Simulation summary

Formula & System & Method & Remark & Result \\
\hline
cleavage of the In–O bond by aqueous H$_{2}$PO$_{4}$⁻ in the In(OH)$_{2}$(H$_{2}$O)-OIn(OH)$_{2}$(H$_{2}$O) cluster model of In$_{2}$O$_{3}$ & 1 M etchant, 3 more waters treated explicitly, bond from the metal to the incoming group forms first & r²SCAN-D4/SMD//B3LYP-D4 & this method missed its lab check; includes the metal's uptake of water; the metal may hold too few waters; forms with a further bridge, which can be much lower, were left out & Gibbs energy change ΔG for forming the prereaction complex from the separated reactants at 25 °C -52.0 kJ mol⁻¹; first transition-state free energy referenced to the reactants at infinite separation (indium–oxygen bond formation, 25 °C) -43.5 kJ mol⁻¹; free energy of intermediate 1 (bond not yet cleaved, new ligand other than water bound to the metal) at 25 °C with respect to the separated reactants -98.4 kJ mol⁻¹; ΔG(TS2, In–O formation + H transfer) vs. separated reactants at 25 °C -102.3 kJ mol⁻¹; ΔG(separated reactants → Int2) at 25 °C, with the bond still intact and a new ligand other than water on the metal -102.6 kJ mol⁻¹; free energy at 25 °C of the third activated complex (cleavage of the In-O bond) with the separated reactants taken as zero -56.7 kJ mol⁻¹ \\
one Ti adatom on free-standing monolayer 1H-MoS$_{2}$ with one Mo replaced by Re & as-landed position, N$_{sheet}$ = 81 with PBC & HSE06+rVV10 on r²SCAN+rVV10 geometries & - & absolute HOMO level on the vacuum scale, atom side -4.94 eV; E$_{LUMO}$ vs. vacuum level on the side with the atom -4.01 eV \\